Within DFT-PBEsol, Sr2LuWO6 in C2/m is found to have an average DOS within approximately ±0.2 eV of the Fermi level of 0.332 states/eV per atom, a G_VRH of 57.92 GPa, a VRH-averaged elastic modulus E of 154.7 GPa, a VRH Poisson's ratio of 0.335, a polycrystalline longitudinal sound velocity of 5.470 km/s and an aggregate shear-wave velocity VS of 2.724 km/s. Within DFT-PBEsol, Pd2B in Pnnm (-3.6% biaxial strain parallel to (100), zero out-of-plane strain) is found to have a lowest ω_opt(Γ) (< 0 if imaginary) of 122.7 1/cm. CuNiZn2 in P4/mmm was studied in DFT-HSE06, where its average DOS within approximately ±0.2 eV of the Fermi level equals 0.334 states/eV per atom and its mean magnitude of the group velocity on the Fermi surface equals 8.396 10⁵ m/s. Within DD-RSH-CAM, RbBiSTe in R3m is found to have a calculated Eg of 2.1 eV. ordered Hf1.5Ti0.5Pd in P4mm was studied in DFT-PBEsol (remark: without LO-TO splitting), where its highest optical phonon frequency at Γ equals 259 1/cm. Within DFT-HSE06, RhCu4Al5 in P4/mmm is found to have an average DOS within approximately ±0.2 eV of the Fermi level of 0.241 states/eV per atom. Within PET-OMAD-S (machine-learned potential), TaNbCu3Al3 in P4mm is found to have a G_VRH of 63.70 GPa, a VRH-averaged elastic modulus E of 165.5 GPa, an elastic constant C11 of 197.7 GPa, an elastic constant C12 of 118.3 GPa, an elastic constant C13 of 98.85 GPa and an elastic constant C33 of 206.0 GPa. Within r2SCAN-L, AgAuSn in I4mm is found to have a cell volume per atom of 21 Å³ per atom. InGa2Al2As5 in I-4m2 was studied in DFT-r2SCAN, where its directionally averaged hole effective mass (harmonic mean) equals 0.178 m_0. Mg5ZnO6 in P-6m2 was studied in DFT-r2SCAN, where its cell volume per atom equals 11 Å³ per atom. Within BEEF-vdW, K2BaS2 in I4/mmm is found to have a heat of formation of -1.3 eV/atom. LiAlSe2 in I-42d was studied in DFT-PBEsol, where its heat of formation equals -1.1 eV/atom. Within rev-vdW-DF2, ScRuPtSn in I-4m2 is found to have a heat of formation of -0.6 eV/atom. Within DFT-r2SCAN, Zn5Se3STe in Cm (ε_biax = -1% in the (001) plane) is found to have a calculated direct band gap of 1.474 eV. Within optB88-vdW, Zr2Rh2AsP in P-4m2 is found to have a directionally averaged hole effective mass (harmonic mean) of 0.358 m_0, a G_VRH of 54.93 GPa, a VRH-averaged elastic modulus E of 147.1 GPa, an elastic constant C11 of 232.6 GPa and an elastic constant C12 of 99.40 GPa. CaPb4S5 in I4/m was studied in DFT-PBEsol, where its elastic constant C33 equals 146.7 GPa, its elastic constant C44 equals 19.90 GPa, its VRH Poisson's ratio equals 0.270, its polycrystalline longitudinal sound velocity equals 3.899 km/s, its aggregate shear-wave velocity VS equals 2.188 km/s and its Debye characteristic temperature from elastic data equals 247.4 K. Within SevenNet-l3i5 (machine-learned potential), Ni2Sn in Fd-3m is found to have a bulk modulus of 141 GPa. Ca2CdSeO6 in R-3 was studied in DFT-PBEsol, where its lowest ω_opt(Γ) (< 0 if imaginary) equals 122.4 1/cm, its average electronic part of the relative permittivity equals 4.632, its directionally averaged long-wavelength refractive index equals 2.152 and its Δn (ne − no) equals -0.024. Within DFT-HSE06, ordered In0.5Ga0.5Te in I4/mcm is found to have a calculated Eg of 0.0 eV. BaCdIn3 in I-4m2 (under uniaxial strain of +2% in the [100] direction) was studied in PET-MAD-S 1.6 (machine-learned potential), where its lowest ω_opt(Γ) (< 0 if imaginary) equals 25.70 1/cm. Within DFT-PBEsol, Mg3ZnGe2O8 in R-3m is found to have a cell volume per atom of 10 Å³ per atom. Measurements on RbGe (cubic, P-43n) find a density of 3.66 g/cm³ (X-ray density). RbGe in P-62m was studied in DFT-r2SCAN, where its density ρ equals 2.785 g/cm3, its average distance from each atom to its closest neighbor equals 2.971 Å, its lattice parameter a equals 9.468 Å, its unit-cell parameter c equals 7.286 Å and its average Ge-site bond length (first coordination sphere) equals 2.210 Å. Within WC, HgAs2 in Fmmm (remark: doubtful: it includes the strain energy of another functional's geometry) is found to have a heat of formation of 0.3 eV/atom. NiRh4Al5 in P4/m was studied in DFT-PBEsol, where its average DOS within approximately ±0.2 eV of the Fermi level equals 0.414 states/eV per atom. Within DFT-PBEsol, B2NP in P-4m2 is found to have a bulk modulus of 237 GPa. Na3TeF in Pm-3m was studied in r2SCAN+D4, where its lowest ω_opt(Γ) (< 0 if imaginary) equals 114.7 1/cm, its average electronic part of the relative permittivity equals 3.711, its directionally averaged long-wavelength refractive index equals 1.926 and its Δn (ne − no) equals 0.000. Within MACE-MPA-0 (machine-learned potential), BaVF6 in R-3m (remark: without LO-TO splitting) is found to have a highest optical phonon frequency at Γ of 583 1/cm. ZnAg5 in P4/mmm was studied in mBEEF, where its heat of formation equals 0.0 eV/atom. ScTiMn4 in F-43m was studied in r2SCAN+rVV10 (remark: doubtful), where its average DOS within approximately ±0.2 eV of the Fermi level equals 1.036 states/eV per atom, its spin polarization near EF equals -54.52 % and its highest spin moment of any atom equals 3.476 μ_B. Mg3BN3 in P63/m (pressure: 3 GPa) was studied in DFT-r2SCAN (remark: without LO-TO splitting), where its highest optical phonon frequency at Γ equals 1020 1/cm. ordered Ta1.5Nb0.5Ru3 in Amm2 was studied in DFT-PBEsol, where its cell volume per atom equals 15 Å³ per atom. B20 RuGe in P213 (under uniaxial strain of +0.5% in the [110] direction) was studied in DFT-r2SCAN, where its cell volume per atom equals 14 Å³ per atom.